Formula  Case  Theory  Remark  Atoms-in-molecules (AIM) charge of the reacting O atom at the transition state [e]  Atoms-in-molecules (AIM) charge of the reacting Mo atom at the transition state [e]
amorphous Al2O3 with 7.2 OH per nm², carrying the product of MoF6 → MoF5* + F* (with one of the surface's O pulled off it and onto the Mo in the product's settled form, so that the unit has no bond to the surface)  reaction MoOF5* + H2 → MoHF5(OH)*, A = 1.11 nm² per cell  r²SCAN+rVV10  one patch of a glass that a learned potential made; the precursor's own reaction is doubtful; the slab has a lower form  -0.85  2.97